[r2SCAN] Sn2Au5Ba (Immm, #71), (1 0 3) slab: ΔE_COOH* (r2SCAN) = -1.25 eV, ΔE_HCOO* (r2SCAN) = -1.91 eV, adsorption energy of COOH relative to that of HCOO at the r²SCAN level = 0.658 eV
[r2SCAN] C15 Ni2Zr: magnetization M = 0.00 μB/atom
[r2SCAN] calciotantite (Ta4CaO11), (10-10) slab: surface energy γ = 1.30 J m⁻²
[r2SCAN] Ca2Pt2Al (C2/c): heat of formation = -1.09 eV per atom
[a learned potential] double perovskite NbSmSr2O6, pair: Sm Sr: lowest two-atom swap energy from a machine-learned potential (MLIP-relaxed cells, no DFT relaxation) = 0.90 eV, machine-learned potential energy difference, lowest competing ordering minus the given structure, in cells relaxed by that potential and not by DFT (smallest cells, or any size if clearly below that structure) = 38 meV per atom
[r2SCAN] Ga2Pt3La (P6/mmm, #191), (10-11) slab: WF = 4.17 eV
[r2SCAN+rVV10] WKSbO6 (Ima2, #46): mean atomic volume = 15.1 Å^3/atom
[PBEsol] Zr3O2 (R-3c, #167), (10-11) slab: surface energy γ = 1.87 J m⁻²
[r2SCAN] Ti9Al3N6H (P-31m, #162), no spin: volumetric mass density = 4.62 g/cm³, atomization energy per atom = 5.85 eV per atom, density of states at the Fermi energy = 0.395 per eV per atom
[r2SCAN] BiY6O12 (R-3, #148): elongation of the Wulff shape = 1, Wulff shape flatness = 1.03, proportion of the equilibrium particle surface occupied by the dominant facet type = 63 %, surface energy weighted by Wulff facet area fractions = 0.933 J m⁻², formation energy of a 5 nm nanoparticle = -3.135 eV per atom, sphericity Ψ of the equilibrium particle shape = 0.88
[G0W0@r2SCAN] TaLi5O5 (C2/m, #12), start: r²SCAN: lowest direct QP gap from one-shot GW starting from r2SCAN = 6.68 eV, Eg,dir − Eg (G0W0 on r2SCAN) = 0.24 eV
[r2SCAN+rVV10] Zr3Sc5N8 (R-3m, #166): heat of formation = -2.21 eV per atom
[DD-r2SCANH] CNSOF5 (P-1, #2): calculated E_gap = 9.71 eV
[r2SCAN] IrGe (Pnma), interstitial O (remark: with a doubt in its output): E_bind (single O interstitial) = -0.36 eV
[r2SCAN] AgPdTb2 (Fm-3m, #225): modulus of rigidity = 26 GPa, Young's modulus (Y) = 72 GPa
[PBE0] PtMg4Ca7O12 (P3m1, #156): mean atomic volume = 12.1 Å^3/atom
[r2SCAN+rVV10] AlNi3La3 (Cmcm, #63): modulus of rigidity = 9 GPa, Young's modulus (Y) = 27 GPa
[the study of adsorption in HSE06+D4 (starting from r2SCAN's structures)] Cd2GeSe4 (I-4), (001) surface, slab: large: ΔE_ads of H (HSE06-D4) = 0.71 eV
[r2SCAN+rVV10] Ga3CuPr (I4mm, #107): volumetric mass density = 7.48 g/cm³, decomposition energy ΔEd (compound minus competing phases) = -39 meV per atom, density of states at the Fermi energy = 0.27 per eV per atom
[r2SCAN+U] FeK2F5 (C2/m, #12): volumetric mass density = 3.19 g/cm³, decomposition energy ΔEd (compound minus competing phases) = -19 meV per atom [observed: FeK2F5 (orthorhombic, Pn2_1a, Pna21): density 3.16 g/cm³ (measured density)]
[r2SCAN] paramontroseite vanadium dioxide: elongation of the Wulff shape = 1.11, Wulff shape flatness = 1.05, proportion of the equilibrium particle surface occupied by the dominant facet type = 45 %, surface energy weighted by Wulff facet area fractions = 0.545 J m⁻², formation energy of a 5 nm nanoparticle = -2.522 eV per atom, sphericity Ψ of the equilibrium particle shape = 0.91
[r2SCAN+U] Mn3CrP4O16 (Pm, #6): heat of formation = -2.35 eV per atom
[r2SCAN] indium vanadate (Cmcm, #63), (0 1 0) slab: surface energy γ = 0.87 J m⁻²
[r2SCAN+rVV10] cubic strontium zirconate (Pm-3m, #221), (1 0 0) slab, atoms: as cut (remark: from the mean of two faces 2.2 eV apart): depth of the valence band maximum below the vacuum level in semilocal DFT = 4.43 eV, semilocal electron affinity χ = E_vac − EC = 0.52 eV